DFT results

OH-terminated m-HfO<sub>2</sub>(-111) (terminal OH: 2.3 nm⁻², bridging OH: 2.3 nm⁻²), Sb atom (in C4H12N2Sb; bonded to 2 N, and to O of the surface) of the adsorbed product of the step O-H* + Sb(NMe2)3 → O-Sb(NMe2)2* + HNMe2, adsorbed at a surface density of 0.76 × 10¹⁴ per cm² by r2SCAN on r2SCAN+rVV10 geometries (remark: the product may have lower forms; less sure, as electrons probably drifted into a level that the hole pulls down) -> Bader charge on core-ionised Sb, counting the hole's positive charge 1.90 e, adsorbate Bader electron gain in the core-hole state (overstates charge transfer) 0.32
Pd-doped stepped Ru(10-15) (one dopant atom on the Ru site 0.8 Å below the surface) by rev-vdW-DF2 -> height of Pd relative to the top atomic plane of the clean surface -0.59 Å, Δr(Pd) relative to the lattice site 0.19 Å, shortest d(Pd–Ru) 2.68 Å, q<sub>Bader</sub>(Pd) -0.27 e, Δr<sub>max</sub> (host atoms) 0.05 Å